We ran PBEsol on the (110) facet of Ba2IrPdIn4 [#38] (9.8 Å film) and found that its electronic DOS in a window of about ±0.2 eV centered on the Fermi energy is 0.594 states/eV per atom.

When the (001) surface of Ta11Ru [Immm] (20.6 Å film) is calculated with r2SCAN+SOC, the electronic DOS in a window of about ±0.2 eV centered on the Fermi energy is 1.018 states/eV per atom.

When the (11-20) facet of Be2Hf [#191] (7.5 Å film) is calculated with LDA, the electronic DOS in a window of about ±0.2 eV centered on the Fermi energy is 1.014 states/eV per atom.

When the (101) facet of Ag4Cu [#87] (10.0 Å film) is calculated with r2SCAN (remark: doubtful), the electronic DOS in a window of about ±0.2 eV centered on the Fermi energy is 0.318 states/eV per atom.